Simulation summary

Compound  Space group  Functional  Result
Ti3Pt4Bi2Sb2  I-42m  r2SCAN  elastic constant (C11) 172 GPa; elastic constant (C12) 105 GPa; elastic constant (C13) 101 GPa; elastic constant (C33) 166 GPa; elastic constant (C44) 51.6 GPa; elastic constant (C66) 58.9 GPa
betaII-lithium zinc silicate  -  r2SCAN  elastic constant (C11) 230 GPa; elastic constant (C12) 74.0 GPa; elastic constant (C13) 62.9 GPa; elastic constant (C22) 155 GPa; elastic constant (C23) 51.2 GPa; elastic constant (C33) 183 GPa
Co2VO3(PO4)  Cm  r2SCAN+U and HSE06  elastic constant (C44) 67.6 GPa; elastic constant (C55) 46.5 GPa; elastic constant (C66) 35.8 GPa; elastic constant (C15) 18.6 GPa; elastic constant (C25) 14.8 GPa; elastic constant (C35) 8.1 GPa
ordered Cd0.75Zn0.25Te  P-43m  r2SCAN+rVV10 and r2SCAN  elastic constant (C11) 57.7 GPa; elastic constant (C12) 38.7 GPa; elastic constant (C44) 21.8 GPa
RbOH  Cmc21  r2SCAN  elastic constant (C11) 51.1 GPa; elastic constant (C12) 10.4 GPa; elastic constant (C13) 20.8 GPa; elastic constant (C22) 41.2 GPa; elastic constant (C23) 19.7 GPa; elastic constant (C33) 42.3 GPa
Mg2InTaN4  I-42m  r2SCAN  elastic constant (C11) 200 GPa; elastic constant (C12) 119 GPa; elastic constant (C13) 114 GPa; elastic constant (C33) 176 GPa; elastic constant (C44) 88.9 GPa; elastic constant (C66) 86.9 GPa
Mg2InIrO6  R3  r2SCAN and HSE06  elastic constant (C11) 281 GPa; elastic constant (C12) 129 GPa; elastic constant (C13) 116 GPa; elastic constant (C33) 250 GPa; elastic constant (C44) 77.8 GPa; elastic constant (C14) 3.9 GPa
SbP3O9  Cc  r2SCAN  elastic constant (C44) 20.2 GPa; elastic constant (C55) 32.2 GPa; elastic constant (C66) 19.8 GPa; elastic constant (C15) -5.3 GPa; elastic constant (C25) 10.9 GPa; elastic constant (C35) 10.2 GPa